Within r²SCAN+rVV10 with HSE06 band edges, Ag(001) on ZrO2(101) (tetragonal zirconia structure) is found to have an electron barrier of 1.32 eV. Within HSE06 + spin-orbit coupling, the junction between InₓAl₁₋ₓN (x = 0.125) and GaN, (101̄0) orientation, at the in-plane lattice constant of GaN (remark: this method failed a lab check: barrier for holes) is found to have a hole barrier from the first layer into the second of -0.403 eV. Within r²SCAN+rVV10, CuAu(101) in contact with ruthenium diboride-type OsB₂(110) is found to have a work of separation of 2.91 J/m², a work of adhesion (at most twice the metal's surface energy) of 2.81 J/m², a contact angle of 0 degrees and a spacing of 1.86 Å. Within r²SCAN+rVV10, YOF(0001) on TiS₃(101̄) is found to have a work of separation of 0.37 J/m², a shortest distance across of 2.16 Å and an interface dipole of -0.38 eV. crystalline MgNb on amorphous HfSiO₄, interfacial oxygen 7 nm⁻² was studied in r2SCAN meta-GGA (remark: a learned potential made the glass), where its work function of the parted electrode equals 3.305 eV and its unrelaxed work of separation equals 1.885 J/m². LuIr₂(100) on WO₃(001) was studied in r²SCAN+rVV10, where its shortest distance across equals 2.10 Å and its interface dipole equals -2.60 eV. a Pt(110) contact to WSe₂ monolayer was studied in r²SCAN+rVV10 with HSE06 band edges (remark: this method failed a lab check: a barrier's change between two contacts, against spectra), where its electron barrier equals 1.011 eV and its hole barrier equals 0.739 eV. Pnma Sb2Se3(101) on Fm-3m MnS(100) was studied in r²SCAN+rVV10 with HSE06 band edges, where its valence offset (film less substrate) equals -0.82 eV and its conduction offset (film less substrate) equals -2.30 eV. an YOF(0001)/TlInS₂(0001) stack was studied in r²SCAN+rVV10 with HSE06 band edges, where its valence offset (film less substrate) equals -3.30 eV and its conduction offset (film less substrate) equals 2.58 eV. La₂Hf₂O₇(110) on body-centered cubic W(110) was studied in r²SCAN+rVV10 (remark: this method missed its lab check), where its electronic permittivity of the film along the normal equals 4.34. the 6H-SiC(0001)/Cr₃Ge interface was studied in r²SCAN with HSE06 band edges (remark: this method failed its lab check), where its electron barrier equals 0.79 eV and its hole barrier equals 2.12 eV. Within r²SCAN with HSE06 band edges, largely disordered La₃Pt on amorphous ZrO₂, interfacial oxygen 2 nm⁻² (remark: a learned potential made the glass; doubtful) is found to have a hole barrier of 4.389 eV. Within r²SCAN+rVV10 with HSE06 band edges, P31c Si3N4(10-10) on P21/c Ba3P14(10-1) is found to have a valence offset (film less substrate) of 0.04 eV and a conduction offset (film less substrate) of 3.75 eV. AgScSe₂(0001) on Ba₂ZrS₄(110) was studied in r²SCAN+rVV10, where its work of separation equals 0.70 J/m², its shortest distance across equals 2.48 Å and its interface dipole equals -0.14 eV. Within r²SCAN+rVV10 with HSE06 band edges, NbPd₃(112) deposited on WS₂(0001) (remark: this method failed a lab check: a barrier's change between two metals on one substrate) is found to have an electron barrier of 0.72 eV and a hole barrier of 0.78 eV. Within r²SCAN+rVV10, rhombohedral BaTiO₃(112̄0) on HoNiSb(110) is found to have a work of separation of 1.71 J/m², a shortest distance across of 2.01 Å and an interface dipole of 0.07 eV.